First-principles data

C15 HfZn2 in Fd-3m, Nb_Hf, 1 in 8 by r2SCAN (remark: doubtful: it includes the strain energy of another functional's geometry) -> substitution energy E_sub 0.2 eV
Cu2CdSnTe4 in I-42m, Zn_Cu, 1 in 8 by PBE -> substitution energy E_sub -0.5 eV
NbMoAl6 in P4/mmm, Si_Al (next to 8 Al and 4 Mo), 1 in 24 by PBE -> substitution energy E_sub 0.4 eV
PdTe2 in Pa-3, Cu substituting for Pd, 1 in 8 by PBEsol -> substitution energy E_sub 0.9 eV
Cu3BiS3 in P212121, I substituting for S (site 2 of 3), 1 in 12 by PBE -> substitution energy E_sub 0.9 eV
HfTiCl8 in P2, I_Cl (site 4 of 4), 1 in 24 by SevenNet-l3i5+D3(BJ) (machine-learned potential) -> substitution energy E_sub 1.0 eV
MgCd4ZnSe6 in Pm, Cl substituting for Se (site 2 of 6), 1 in 12 by MACE-MPA-0 (machine-learned potential) -> substitution energy E_sub 0.0 eV
B2 FeCo in Pm-3m, Ni substituting for Fe, 1 in 16 by PET-OMat-S (machine-learned potential) -> substitution energy E_sub 0.2 eV
B2 AlNi in Pm-3m, Ga substituting for Al, 1 in 16 by PET-OMat-S (machine-learned potential) -> substitution energy E_sub 0.6 eV
W4Se5Te3 in P3m1, Sb_Te (site 2 of 3), 1 in 9 by PBE+D3(BJ) -> substitution energy E_sub 1.2 eV
α-Co in P6_3/mmc, Au_Co, 1 in 36 by PBEsol -> substitution energy E_sub 0.9 eV
anduoite (RuAs2), Mn_Ru, 1 in 8 by PET-OMat-S+D3(BJ) (machine-learned potential) -> substitution energy E_sub 0.5 eV
KAuCl4 in P2_1/c, Pt_Au (site 2 of 2), 1 in 4 by PBEsol (remark: doubtful: it includes the strain energy of another functional's geometry) -> substitution energy E_sub 0.2 eV
cotunnite-type CaH2 in Pnma, Y substituting for Ca, 1 in 8 by optB86b-vdW (remark: doubtful: it includes the strain energy of another functional's geometry) -> substitution energy E_sub 0.7 eV
CsRbCl2 in P4/mmm, Ba_Rb, under +2% of biaxial strain in the (001) plane, 1 in 8 by PBE+D3(BJ) (remark: doubtful: it includes the strain energy of another functional's geometry) -> substitution energy E_sub 1.1 eV
delafossite CuAlO2 in R-3m, Si substituting for Al, 1 in 7 by WC (remark: doubtful: it includes the strain energy of another functional's geometry) -> substitution energy E_sub 2.7 eV
rock salt PbTe, Bi_Te, 1 in 16 by PBEsol (remark: doubtful) -> substitution energy E_sub 1.3 eV
trigonal Ge2Sb2Te5, Hf_Sb, 1 in 8 by PBE (remark: doubtful: it includes the strain energy of another functional's geometry) -> substitution energy E_sub -1.2 eV
HfTiS2Se2, P_S in a sheet, 1 in 12 by PBEsol -> substitution energy E_sub 2.3 eV
Ga3AlP2As2 in P1, Zn_Al, 1 in 4 by LDA (remark: doubtful: it includes the strain energy of another functional's geometry) -> substitution energy E_sub 1.2 eV
BaCuZnAs2 in I-4m2, Sr substituting for Ba, 1 in 5 by PET-OMat-S (machine-learned potential) -> substitution energy E_sub 0.2 eV
In5AlAs6 in P3m1, Pb substituting for In (site 1 of 5), 1 in 15 by rev-vdW-DF2 (remark: doubtful: it includes the strain energy of another functional's geometry) -> substitution energy E_sub 1.1 eV
Sn2S3Se in P3m1, Cl substituting for S (site 3 of 3), 1 in 12 by PBE+D3 (remark: doubtful: it includes the strain energy of another functional's geometry) -> substitution energy E_sub -0.6 eV
InAl3AsSb3 in R3m, Zn_In, 1 in 4 by r2SCAN -> substitution energy E_sub 0.2 eV